Calculated properties

We ran PBE0-D3(BJ) on r2SCAN+rVV10 geometries on one Ne atom in amorphous-phase TiO<sub>2</sub> (most stable location in one simulation box, center-to-nearest-atom distance in undisturbed glass: 2.33 Å, shortest contact: Ne···O 2.44 Å) (remark: not checked against measurements; a learned potential made the glass) and found that its gas insertion energy E<sub>ins</sub> (w.r.t. the free gas, negative for binding) is 0.35 eV.
When Cu interstitial in a-Si<sub>2</sub>N<sub>2</sub>O (+2 charge state, Fermi level at the middle of the gap, averaged over supercells using the most stable site in each) is calculated with r2SCAN+rVV10 on r2SCAN geometries (remark: not checked against measurements; a learned potential made the glass; the guest binds to a flaw of the glass in some cells; the glass settled further in some cells), the formation energy with μ_Cu = E(bulk Cu) is 3.97 eV and the E<sub>sol</sub> vs. isolated Cu atom is -0.16 eV.
When one triplet O2 molecule in non-crystalline SiOCN with 11 atom % H (represented by Si<sub>40</sub>O<sub>40</sub>N<sub>18</sub>C<sub>10</sub>H<sub>14</sub>) (most stable location in one simulation box, center-to-nearest-atom distance in undisturbed glass: 2.77 Å, shortest contact: O···H 2.52 Å) is calculated with PBE0-D3(BJ) on r2SCAN+rVV10 geometries (remark: not checked against measurements; the glass is a bond-switching model; the search can miss sites where the gas takes an electron or reacts), the gas insertion energy E<sub>ins</sub> (w.r.t. the free gas, negative for binding) is -0.23 eV.
We ran optB86b-vdW on r2SCAN geometries on a ruthenium-for-carbon substitution in trigonal tungsten hemicarbide (space group No. 162) (energetically preferred inequivalent site, rich-limit μ set by the bulk elements or by vacancies forming spontaneously, secondary compounds excluded) (remark: not checked against measurements) and found that its solution energy of Ru under W-rich conditions, relative to bulk Ru is 4.36 eV and its solution energy of Ru under C-rich conditions, relative to bulk Ru is 4.52 eV.
We ran PBE0-D3(BJ) on r2SCAN+rVV10 geometries on one He atom in amorphous-phase HfO<sub>2</sub> (most stable location in one simulation box, center-to-nearest-atom distance in undisturbed glass: 2.31 Å, shortest contact: He···O 2.39 Å) (remark: not checked against measurements; a learned potential made the glass) and found that its gas insertion energy E<sub>ins</sub> (w.r.t. the free gas, negative for binding) is 0.21 eV.
We ran r2SCAN on r2SCAN+rVV10 geometries on one NH3 molecule in organosilicate glass (SiCOH) with one methyl group to each Si (modelled as Si22C22O33H66) (at one cell's lowest site, centred 2.46 Å from the nearest atom of the undisturbed glass, closest contact H to O 2.27 Å) (remark: not checked against measurements; the glass is a bond-switching model) and found that its gas insertion energy E<sub>ins</sub> (w.r.t. the free gas, negative for binding) is -0.20 eV.
We ran RPBE on rescaled r2SCAN geometries on one boron atom captured by a single vacancy in cubic aluminium (space group No. 225) (B coordination: 5 Al, incl. E<sub>f</sub>(vacancy), B source: B<sub>2</sub>H<sub>6</sub>, H<sub>2</sub> released) (remark: not checked against measurements) and found that its solution energy without ZPE correction is 2.10 eV and its ZPE-corrected solution energy (ZPE from r2SCAN) is 1.76 eV.
When Mo interstitial in a-Nb<sub>2</sub>O<sub>5</sub> (+3 charge state, Fermi level at the middle of the gap, averaged over supercells using the most stable site in each) is calculated with PBEsol on r2SCAN geometries (remark: not checked against measurements; a learned potential made the glass; this method may prefer other sites), the formation energy with μ_Mo = E(bulk Mo) is -2.11 eV and the E<sub>sol</sub> vs. isolated Mo atom is -9.23 eV.
We ran r2SCAN on r2SCAN+rVV10 geometries on one H2 molecule in amorphous organosilicate dielectric (SiCOH) averaging 0.67 methyl groups per silicon atom (simulated as Si<sub>27</sub>C<sub>18</sub>O<sub>45</sub>H<sub>54</sub>) (most stable site in a single supercell, center 2.69 Å from the nearest unperturbed host atom, shortest guest–host distance d(H–H) = 2.53 Å) (remark: not checked against measurements; the glass is a bond-switching model) and found that its gas insertion energy E<sub>ins</sub> (w.r.t. the free gas, negative for binding) is -0.03 eV.
We ran RPBE on r2SCAN geometries on a zinc-for-ruthenium substitution in cubic ruthenium monoaluminide (space group No. 221) (remark: not checked against measurements) and found that its dissolution energy of Zn with elemental bulk Zn and Ru as reference states is 0.45 eV.
We ran PBE0-D3(BJ) on r2SCAN+rVV10 geometries on one CO2 molecule in amorphous phosphosilicate with a 1:8 phosphorus-to-silicon atom ratio (represented by Si<sub>32</sub>P<sub>4</sub>O<sub>74</sub>) (most stable location in one simulation box, center-to-nearest-atom distance in undisturbed glass: 2.86 Å, shortest contact: C···O 2.83 Å) (remark: not checked against measurements; the glass is a bond-switching model) and found that its gas insertion energy E<sub>ins</sub> (w.r.t. the free gas, negative for binding) is -0.38 eV.
We ran r2SCAN+rVV10 on one He atom in sp²-hybridized amorphous BN (most stable location in one simulation box, center-to-nearest-atom distance in undisturbed glass: 3.08 Å, shortest contact: He···B 3.08 Å) (remark: not checked against measurements; the glass is a bond-switching model) and found that its gas insertion energy E<sub>ins</sub> (w.r.t. the free gas, negative for binding) is -0.06 eV and its ZPE correction to the solution energy is 0.01 eV.
When Ag interstitial in a-As<sub>2</sub>Se<sub>3</sub> (+1 charge state, Fermi level at the middle of the gap, averaged over supercells using the most stable site in each) is calculated with DFT-r2SCAN (remark: not checked against measurements; a learned potential made the glass; the guest binds to a flaw of the glass in some cells), the formation energy with μ_Ag = E(bulk Ag) is 0.04 eV and the E<sub>sol</sub> vs. isolated Ag atom is -2.83 eV.
When a copper-for-nitrogen substitution in hexagonal Ta<sub>5</sub>N<sub>6</sub> (space group No. 193) is calculated with DFT-r2SCAN (remark: not checked against measurements; the ideal crystal is unstable in this method), the dissolution energy of Cu with bulk Cu and N<sub>2</sub> as reference states is 3.62 eV.
When an extra Ga atom in phosphosilicate glass with one P to eight Si (charge +2, Fermi level at mid-gap, mean over cells' lowest sites) is calculated with PBEsol on r2SCAN geometries (remark: not checked against measurements; the glass is a bond-switching model), the formation energy with μ_Ga = E(bulk Ga) is 3.15 eV and the E<sub>sol</sub> vs. isolated Ga atom is 0.09 eV.
When one Ar atom in a-SiCN:H (39 at.% H, Si<sub>36</sub>N<sub>22</sub>C<sub>28</sub>H<sub>54</sub>) (most stable location in one simulation box, center-to-nearest-atom distance in undisturbed glass: 2.23 Å, shortest contact: Ar···H 2.72 Å) is calculated with r2SCAN+rVV10 (remark: not checked against measurements; the glass is a bond-switching model), the gas insertion energy E<sub>ins</sub> (w.r.t. the free gas, negative for binding) is -0.15 eV and the ZPE correction to the solution energy is 0.01 eV.
When an aluminum interstitial in hexagonal vanadium(III) nitride (space group No. 187) is calculated with PBEsol on r2SCAN geometries (remark: not checked against measurements; a structure wasn't relaxed in its final electronic state), the heat of solution of Al from bulk aluminum is 8.66 eV.
We ran PBE0-D3(BJ) on r2SCAN+rVV10 geometries on one H2 molecule in ordinary-density a-SiO<sub>2</sub> constructed with a bond-switching algorithm (most stable location in one simulation box, center-to-nearest-atom distance in undisturbed glass: 2.81 Å, shortest contact: H···O 2.57 Å) (remark: not checked against measurements; the glass is a bond-switching model) and found that its gas insertion energy E<sub>ins</sub> (w.r.t. the free gas, negative for binding) is -0.14 eV.
We ran r2SCAN+rVV10 on one Ne atom in hydrogenated amorphous silicon carbide (SiC:H) with 42% H (modelled as Si40C44H60) (at one cell's lowest site, centred 2.93 Å from the nearest atom of the undisturbed glass, closest contact Ne to H 2.93 Å) (remark: not checked against measurements; the glass is a bond-switching model) and found that its gas insertion energy E<sub>ins</sub> (w.r.t. the free gas, negative for binding) is -0.14 eV and its ZPE correction to the solution energy is 0.01 eV.
We ran RPBE on r2SCAN geometries on a cobalt-for-titanium substitution in tetragonal dititanium nitride (space group No. 136) (element-rich limits at μ<sub>i</sub> = μ<sub>i</sub>(pure element) or where a vacancy formation energy reaches zero, other compounds neglected) (remark: not checked against measurements) and found that its solution energy of Co under Ti-rich conditions, relative to bulk Co is 2.32 eV and its solution energy of Co under N-rich conditions, relative to bulk Co is 0.54 eV.
When F at a vacancy trap on the Os sublattice of cubic OsAl (space group No. 221) (F neighboring 2 Al, incl. Os vacancy formation, μ_F from HF with H<sub>2</sub> as product, μ_Os from pure Os) is calculated with r2SCAN+rVV10 on rescaled r2SCAN geometries (remark: not checked against measurements), the solution energy without ZPE correction is 2.28 eV and the ZPE-corrected solution energy (ZPE from r2SCAN) is 2.20 eV.
We ran DFT-r2SCAN on Be interstitial in a-Al<sub>2</sub>O<sub>3</sub> (net charge 0, mean of per-cell minimum-energy sites) (remark: not checked against measurements; a learned potential made the glass) and found that its formation energy with μ_Be = E(bulk Be) is 0.74 eV and its E<sub>sol</sub> vs. isolated Be atom is -3.06 eV.
We ran optB86b-vdW on r2SCAN geometries on Pd on Al's site in NiAl (space group Pm-3m) (rich limits set by the pure elements or spontaneous vacancies, ignoring other compounds) (remark: not checked against measurements) and found that its solution energy of Pd under Ni-rich conditions, relative to bulk Pd is -0.47 eV and its solution energy of Pd under Al-rich conditions, relative to bulk Pd is 0.59 eV.
When one triplet O2 molecule in amorphous-phase Si<sub>2</sub>N<sub>2</sub>O (most stable site in a single supercell, center 2.58 Å from the nearest unperturbed host atom, shortest guest–host distance d(O–O) = 2.54 Å) is calculated with PBE0-D3(BJ) on r2SCAN+rVV10 geometries (remark: not checked against measurements; a learned potential made the glass; the search can miss sites where the gas takes an electron or reacts), the gas insertion energy E<sub>ins</sub> (w.r.t. the free gas, negative for binding) is 0.14 eV.